BeTe (F-43m), +1.2% biaxial strain in the (110) plane; r2SCAN+D3(BJ); strain energy Es 2.379 meV/atom; mean biaxial stress (tension positive) 1.668 GPa
titanium rhodium zinc germanide TiRh₄Zn₂Ge (P4/mmm); r²SCAN; basal-plane resistivity due to electron-phonon scattering at 300 K 13.41 uOhm cm; ρc (phonon-limited, 300 K) 10.26 uOhm cm; electron-phonon coupling strength λ 0.154; electron MFP at 300 K 18.70 nm
B20 manganese monosilicide (P2₁3), under biaxial strain of +1.5% in the (001) plane; v2-sregTM; magnetization M 0.50 Bohr magnetons per atom [experimental value: unstrained MnSi (B20, P213): saturation moment per atom 0.2 μB (spontaneous moment per Mn; helimagnetic in zero field)]
Ba4SSe3 (Cmmm); GGA-PBEsol (remark: doubtful); me* 0.40 m_0
Pb₇S₃Se₄ (R3m); PET-OMAD-S (machine-learned potential); lowest zone-center optical phonon frequency (negative if imaginary) 24.17 cm⁻¹
white tin (tin), under biaxial strain of +1.2% in the (100) plane; GGA-PBEsol; density of states within about 0.2 eV of the Fermi energy 0.466 states/eV per atom; Fermi velocity averaged over the Fermi surface 12.72 10⁵ m/s; orientationally averaged unscreened plasma frequency 9.095 eV; directionally averaged resistivity–mean free path product 8.338 10⁻¹⁶ Ω m²; strain energy Es 0.026 meV/atom; mean biaxial stress (tension positive) 0.287 GPa
intermetallic NbRu₂Ni (P4/mmm); HSE; C13 236.4 GPa; C33 385.3 GPa; C44 197.4 GPa; polycrystalline Poisson's ratio ν (Hill average) 0.281; isotropic aggregate VP 6.602 km s⁻¹; polycrystalline transverse sound velocity 3.646 km s⁻¹
CdZn₃S₂Te₂ (R3m); PET-OMat-S (machine-learned potential); shear modulus (VRH average) 19.62 GPa; aggregate Young's modulus Y (VRH) 51.63 GPa; C11 73.46 GPa; C12 29.48 GPa; C13 29.42 GPa; C33 100.1 GPa